Computed values

We ran r²SCAN + Landauer transport on the asymmetric 35.4° grain boundary (1 -4 1)/(-11 -4 5) (Σ27) in L12 Al3Sc (remark: this method missed its lab check on pure metals' clean boundaries) and found that its area-specific resistance is 1.77 fΩ m², its mean probability of electron backscattering into the (1 4̄ 1) grain for incidence from that grain is 50.8 %, its mean probability of electron backscattering into the (1̄1 4̄ 5) grain for incidence from that grain is 49.7 % and its Landauer conductance per unit cross-sectional area is 0.2842 ×10¹⁵ S/m².

When the bcc W(110) / C49 ZrSi2(001) junction (listed from the bottom up, matched at 12:3 surface cells, strained by up to 2.2%, each crystal's close-packed rows turned from the last one's by 17°) is calculated with LAK + Landauer transport (remark: the same calculation in r2SCAN missed its lab check on sharp joins of pure metals; an idealized interface; may not be converged), the area-specific resistance is 3.91 fΩ m², the electron reflection coefficient R (mean), bottom W side incidence is 76.2 %, the average reflection probability of electrons arriving from the overlying ZrSi₂ is 55.8 % and the Landauer conductance per unit cross-sectional area is 0.1687 ×10¹⁵ S/m².

We ran PBEsol + Landauer transport on the Σ37 (750)[001] symmetric tilt grain boundary in fcc Cu (remark: the same calculation in r2SCAN missed its lab check) and found that its area-specific resistance is 0.0932 fΩ m², its 1 − T̄ (T̄ = mean electron transmission probability) is 9.83 % and its Landauer conductance per unit cross-sectional area is 1.055 ×10¹⁵ S/m².

When the fcc Ir(111)/hcp Ru(0001)/fcc Ir(111) junction with 2 atomic layers of Ru (aligned leads, parallel close-packed directions, layers given bottom to top and strained no more than 0.4%) is calculated with PBEsol + Landauer transport (remark: the same calculation in r2SCAN missed its lab check on sharp joins of pure metals; an idealized interface), the area-specific resistance is 0.291 fΩ m², the 1 − T̄ (T̄ = mean electron transmission probability) is 35.8 % and the Landauer conductance per unit cross-sectional area is 1.232 ×10¹⁵ S/m².

We ran LAK + Landauer transport on the hcp Ru(0001) / 7 atomic planes of N-terminated rock-salt TiN(111) / CsCl-type RuAl(110) junction (bottom layer first, near-coincidence cell with 12, 10 and 6 surface unit cells, strain no more than 3.8%, twist angles between neighbouring crystals' close-packed directions θ1 = 27°, θ2 = 21°) (remark: the same calculation in r2SCAN missed its lab check on sharp joins of pure metals; an idealized interface) and found that its area-specific resistance is 2.26 fΩ m², its electron reflection coefficient R (mean), bottom Ru side incidence is 79.7 %, its average reflection probability of electrons arriving from the overlying RuAl is 74.6 % and its Landauer conductance per unit cross-sectional area is 0.3418 ×10¹⁵ S/m².

When the intrinsic stacking fault on (1 1 1) with displacement vector 1/6[1 1 -2] in fcc Ir is calculated with PBEsol+SOC + Landauer transport (remark: the same calculation in r2SCAN missed its lab check), the area-specific resistance is 0.203 fΩ m², the 1 − T̄ (T̄ = mean electron transmission probability) is 27.0 % and the Landauer conductance per unit cross-sectional area is 1.325 ×10¹⁵ S/m².

We ran r²SCAN + Landauer transport on a twin boundary on the (415̄2) plane of hcp Ru (remark: this method missed its lab check) and found that its area-specific resistance is 0.707 fΩ m², its 1 − T̄ (T̄ = mean electron transmission probability) is 51.6 % and its Landauer conductance per unit cross-sectional area is 0.7309 ×10¹⁵ S/m².

When the Σ53 (950)[001] symmetric tilt grain boundary in bcc Mo is calculated with LAK + Landauer transport (remark: the same calculation in r2SCAN missed its lab check), the area-specific resistance is 0.873 fΩ m², the 1 − T̄ (T̄ = mean electron transmission probability) is 50.3 % and the Landauer conductance per unit cross-sectional area is 0.5764 ×10¹⁵ S/m².

We ran r²SCAN + Landauer transport on the CsCl-type RuAl(110) / 7 atomic planes of Ti-terminated rock-salt TiN(111) / CsCl-type RuAl(110) junction (listed from the bottom up, matched at 6:10:6 surface cells, strained by up to 1.6%, each crystal's close-packed rows turned from the last one's by 19° then 19°) (remark: this method missed its lab check on sharp joins of pure metals; an idealized interface) and found that its area-specific resistance is 3.37 fΩ m², its 1 − T̄ (T̄ = mean electron transmission probability) is 82.1 % and its Landauer conductance per unit cross-sectional area is 0.2437 ×10¹⁵ S/m².

When the Σ17 (334)[1-10] symmetric tilt grain boundary in CsCl-type NiAl is calculated with PBEsol + Landauer transport (remark: the same calculation in r2SCAN missed its lab check on pure metals' clean boundaries), the area-specific resistance is 0.579 fΩ m², the 1 − T̄ (T̄ = mean electron transmission probability) is 38.4 % and the Landauer conductance per unit cross-sectional area is 0.6634 ×10¹⁵ S/m².

When the Σ17 (334)[1-10] symmetric tilt grain boundary in bcc Ta is calculated with LAK + Landauer transport (remark: the same calculation in r2SCAN missed its lab check; may include another fault beside the boundary; a lower structure may exist), the area-specific resistance is 0.714 fΩ m², the 1 − T̄ (T̄ = mean electron transmission probability) is 53.8 % and the Landauer conductance per unit cross-sectional area is 0.7537 ×10¹⁵ S/m².

We ran r²SCAN + Landauer transport on the Σ19 (532)[-111] symmetric tilt grain boundary in fcc Rh (remark: this method missed its lab check) and found that its area-specific resistance is 0.437 fΩ m², its 1 − T̄ (T̄ = mean electron transmission probability) is 50.2 % and its Landauer conductance per unit cross-sectional area is 1.150 ×10¹⁵ S/m².

We ran PBEsol+SOC + Landauer transport on the bcc W(110) / Si-terminated fluorite NiSi2(111) junction (listed from the bottom up, matched at 15:8 surface cells, strained by up to 2%, each crystal's close-packed rows turned from the last one's by 5°) (remark: the same calculation in r2SCAN missed its lab check on sharp joins of pure metals; an idealized interface) and found that its area-specific resistance is 2.65 fΩ m², its electron reflection coefficient R (mean), bottom W side incidence is 69.1 %, its average reflection probability of electrons arriving from the overlying NiSi₂ is 58.5 % and its Landauer conductance per unit cross-sectional area is 0.2413 ×10¹⁵ S/m².

We ran r²SCAN + Landauer transport on the C54 TiSi2(001) / one sheet of graphene / C54 TiSi2(001) junction (listed from the bottom up, matched at 1:4:1 surface cells, strained by up to 1.8%, each crystal's close-packed rows turned from the last one's by 29° then 29°, with a the shortest axis and c the longest, taking the sheet's zigzag rows) (remark: this method missed its lab check on sharp joins of pure metals; an idealized interface) and found that its area-specific resistance is 8.12 fΩ m², its 1 − T̄ (T̄ = mean electron transmission probability) is 80.8 % and its Landauer conductance per unit cross-sectional area is 0.09946 ×10¹⁵ S/m².

We ran PBEsol+SOC + Landauer transport on the Σ9 (114)[1-10] symmetric tilt grain boundary in bcc W (remark: the same calculation in r2SCAN missed its lab check) and found that its area-specific resistance is 1.60 fΩ m², its 1 − T̄ (T̄ = mean electron transmission probability) is 56.4 % and its Landauer conductance per unit cross-sectional area is 0.3527 ×10¹⁵ S/m².

When the hcp Ru(0001) / about 10 Å of melt-quenched W2N / hcp Ru(0001) junction (the lowest in energy of 3 small samples, listed from the bottom up, close-packed rows parallel) is calculated with PBEsol + Landauer transport (remark: the same calculation in r2SCAN missed its lab check on sharp joins of pure metals; a learned potential made the glass), the area-specific resistance is 2.76 fΩ m², the 1 − T̄ (T̄ = mean electron transmission probability) is 82.3 % and the Landauer conductance per unit cross-sectional area is 0.2981 ×10¹⁵ S/m².

We ran r²SCAN + Landauer transport on the (112) twin interface in C54-phase TiSi₂ (with a the shortest axis and c the longest) (remark: this method missed its lab check on pure metals' clean boundaries) and found that its area-specific resistance is 1.56 fΩ m², its 1 − T̄ (T̄ = mean electron transmission probability) is 49.3 % and its Landauer conductance per unit cross-sectional area is 0.3152 ×10¹⁵ S/m².

We ran PBEsol + Landauer transport on the boundary in a bicrystal of MnP-type NiSi twinned on (310) (remark: the same calculation in r2SCAN missed its lab check on pure metals' clean boundaries) and found that its area-specific resistance is 0.965 fΩ m², its 1 − T̄ (T̄ = mean electron transmission probability) is 37.8 % and its Landauer conductance per unit cross-sectional area is 0.3915 ×10¹⁵ S/m².

We ran LAK + Landauer transport on the fcc Ir(111)/Ta-terminated NaCl-type TaN(111) (15 atomic layers)/fcc Ir(111) stack (bottom-to-top order, 4:3:4 commensurate interface supercell (surface cells per layer), max. strain 0.7%, layer-to-layer twist of close-packed rows 30°, then 30°, top and bottom electrodes aligned) (remark: the same calculation in r2SCAN missed its lab check on sharp joins of pure metals; an idealized interface; a lower structure may exist) and found that its area-specific resistance is 2.22 fΩ m², its 1 − T̄ (T̄ = mean electron transmission probability) is 80.4 % and its Landauer conductance per unit cross-sectional area is 0.3627 ×10¹⁵ S/m².

We ran LAK + Landauer transport on the rocksalt-ZrN(001)/fcc-Cu(111) interface (layers bottom-up, 8:15 surface cells, max. strain 1.3%, close-packed directions parallel) (remark: the same calculation in r2SCAN missed its lab check on sharp joins of pure metals; an idealized interface) and found that its area-specific resistance is 1.97 fΩ m², its average reflection probability for electrons incident from the lower ZrN is 67.1 %, its average reflection probability R for electrons incident from the upper Cu side is 69.1 % and its Landauer conductance per unit cross-sectional area is 0.3454 ×10¹⁵ S/m².

We ran r²SCAN + Landauer transport on the Σ17 (410)[001] symmetric tilt grain boundary in fluorite CoSi2 (remark: this method missed its lab check on pure metals' clean boundaries; a lower structure may exist) and found that its area-specific resistance is 1.75 fΩ m², its 1 − T̄ (T̄ = mean electron transmission probability) is 58.1 % and its Landauer conductance per unit cross-sectional area is 0.3326 ×10¹⁵ S/m².

We ran LAK + Landauer transport on the Σ11 (441)/(-2-25)[1-10] asymmetric tilt grain boundary in CsCl-type RuAl (remark: the same calculation in r2SCAN missed its lab check on pure metals' clean boundaries) and found that its area-specific resistance is 1.40 fΩ m², its mean probability of electron backscattering into the (441) grain for incidence from that grain is 65.7 %, its mean probability of electron backscattering into the (2̄2̄5) grain for incidence from that grain is 65.3 % and its Landauer conductance per unit cross-sectional area is 0.4668 ×10¹⁵ S/m².

When the MnP-type PtSi(010) / N-terminated rock-salt TiN(111) (7 atomic planes) / MnP-type PtSi(010) junction (bottom layer first, near-coincidence cell with 3, 13 and 3 surface unit cells, strain no more than 2.8%, twist angles between neighbouring crystals' close-packed directions θ1 = 1°, θ2 = 1°) is calculated with PBEsol + Landauer transport (remark: the same calculation in r2SCAN missed its lab check on sharp joins of pure metals; an idealized interface; a lower structure may exist), the area-specific resistance is 6.44 fΩ m², the 1 − T̄ (T̄ = mean electron transmission probability) is 73.5 % and the Landauer conductance per unit cross-sectional area is 0.1142 ×10¹⁵ S/m².

We ran PBEsol + Landauer transport on the Σ25 (710)[001] symmetric tilt grain boundary in rock-salt TiN (remark: the same calculation in r2SCAN missed its lab check on pure metals' clean boundaries) and found that its area-specific resistance is 1.60 fΩ m², its 1 − T̄ (T̄ = mean electron transmission probability) is 64.6 % and its Landauer conductance per unit cross-sectional area is 0.4039 ×10¹⁵ S/m².